With transition-state theory on HSE06-D3(BJ)//r²SCAN+rVV10, we obtain for the reaction O-H* + Hf(NMe2)4 → O-Hf(NMe2)3* + HNMe2 (Hf(NMe2)4 = tetrakis(dimethylamido)hafnium) at a full inhibitor layer of 1-hexyne (bound by BuCCH + OH* → C6H9* + H2O; 5.0 per nm²), less one molecule per cell, on amorphous HfO2 surface with an OH density of 6.7 nm⁻² (1.19 nm² slab cell, gas phase at 10 Pa) (remark: not checked against measurements; a surface atom is drawn up, over an unknown barrier; an unconfirmed saddle; one patch of a glass that a learned potential made; the separated products may be too high; with estimated vibrations) a log10 of the net rate per site in s⁻¹ at 150 °C, ignoring competing reactions of -17.3, a log10 of the net rate per site in s⁻¹ at 250 °C, ignoring competing reactions of -15.0 and a log10 of the net rate per site in s⁻¹ at 350 °C, ignoring competing reactions of -13.5.
With transition-state theory on r²SCAN+rVV10, we obtain for the reaction C5H13O2Si* + H2O → C5H14O3Si + H* at a full inhibitor layer of trimethoxy(propyl)silane (bound by Si(nPr)(OMe)3 + H* → SiC5H13O2* + CH4O; 1.8 per nm²) on O-covered TiN(111) (1 ML O in the sites the next N layer would occupy), 1/3 of the O carrying H (1.62 nm² slab cell, gas phase at 10 Pa) (remark: this method missed its lab check on layers' densities and losses; other bonds change too; with estimated vibrations) a log10 of the net rate per site in s⁻¹ at 150 °C, ignoring competing reactions of -22.7, a log10 of the net rate per site in s⁻¹ at 250 °C, ignoring competing reactions of -18.2, a log10 of the net rate per site in s⁻¹ at 350 °C, ignoring competing reactions of -15.2 and a log10 of the net rate per site in s⁻¹ at 450 °C, ignoring competing reactions of -12.9.
Calculations on the reaction O-H* + SiH2I2 → O-SiHI2* + H2 at a full inhibitor layer of (dimethylamino)trimethylsilane (bound by SiMe3(NMe2) + H* → SiC3H9* + C2H7N; 2.8 per nm²), less one molecule per cell, on amorphous SiO2 surface with an OH density of 4.1 nm⁻² (1.45 nm² slab cell, gas phase at 10 Pa) with transition-state theory on ωB97M-V//r²SCAN+rVV10 (remark: not checked against measurements; a higher saddle may lie on the way; an unconfirmed saddle; one patch of a glass that a learned potential made; the slab has a lower form; with estimated vibrations) yield a log10 of the net rate per site in s⁻¹ at 250 °C, ignoring competing reactions of -13.3, a log10 of the net rate per site in s⁻¹ at 400 °C, ignoring competing reactions of -10.6 and a log10 of the net rate per site in s⁻¹ at 550 °C, ignoring competing reactions of -8.8.
Calculations on the reaction CoCp(CO)2 → C7H4CoO2* + H* (by C-H scission; CoCp(CO)2 = dicarbonyl(cyclopentadienyl)cobalt) on bare Cu(111) (0.88 nm² cell, gas at 10 Pa) with transition-state theory on rev-vdW-DF2//r²SCAN+rVV10 (remark: this method missed its lab check on sticking probabilities; a structure isn't fully relaxed; assumes that the H is carried off) yield a log10 of the net rate per site in s⁻¹ at 150 °C, ignoring competing reactions of -3.9, a log10 of the net rate per site in s⁻¹ at 250 °C, ignoring competing reactions of -3.2, a log10 of the net rate per site in s⁻¹ at 350 °C, ignoring competing reactions of -2.8 and a log10 of the net rate per site in s⁻¹ at 450 °C, ignoring competing reactions of -2.4.